DFT results

At the r²SCAN level, the Gd-Cu-Al compound GdCu$_{3}$Al$_{2}$ (Cmmm, orthorhombic) shows a bulk modulus B$_{0}$ of 112 GPa.

According to r²SCAN, HgTi2N2Cl4 (P21/c) has a theoretical direct gap E$_{g}$^dir of 0.86 eV.

At the DD-RSH-CAM with spin-orbit coupling level, radium barium iodide (Ra$_{2}$BaI$_{6}$) (P$\bar{3}$m1, trigonal) shows a theoretical energy gap of 5.71 eV.

According to r²SCAN, ScFeCo5P4 (Amm2) has a formation energy from the elements of -0.69 eV per atom.

According to r²SCAN+rVV10, sodium bismuth nickel oxide (NaBiNi$_{2}$O$_{6}$) (P312, trigonal) has a density of 5.70 g/cc, a formation energy with respect to competing phases of 112 meV atom⁻¹ and a crystal binding energy relative to isolated atoms of 4.20 eV per atom.

At the PBE level, barium lead manganese oxide (Ba$_{2}$PbMnO$_{6}$) (Fm$\bar{3}$m, cubic) shows a rigidity modulus of 74 GPa and an E of 185 GPa.

At the PBE level, NaBiF6 (R-3, #148) shows a total magnetic moment per atom of 0.00 Bohr magnetons per atom.

At the r²SCAN+rVV10 level, Rb$_{3}$SbSe$_{4}$ (I$\bar{4}$3m, cubic) shows a theoretical direct gap E$_{g}$^dir of 1.91 eV.

According to r²SCAN, lithium lanthanum carbide (LiLaC$_{4}$) (P4/mmm, tetragonal) has a density of 3.14 g/cc and a crystal binding energy relative to isolated atoms of 5.72 eV per atom.

According to r²SCAN, initial state alone, Bi$_{6}$Mg$_{3}$Te$_{2}$Br$_{8}$ (P$\bar{1}$, triclinic) (element: Bi) has a mean initial-state E$_{B}$(Bi 4f7/2) of 156.78 eV and a largest initial-state Bi 4f7/2 core-level shift between any two sites of 0.07 eV.

According to r²SCAN+U, rubidium cobalt fluoride (RbCo$_{2}$F$_{6}$) (F$\bar{4}$3m, cubic) has a formation energy with respect to competing phases of 55 meV atom⁻¹.

According to r²SCAN, La2Ni12Zn5 (R32) has a total magnetic moment per atom of 0.00 Bohr magnetons per atom.